DFT results

At the r²SCAN level, carborundum (SiC) (F-43m) (under (001)[100] shear, all other stress components relaxed) shows a Si-C bond length (most elongated bond of this type) under a shear strain of 35.9% of 2.088 Å.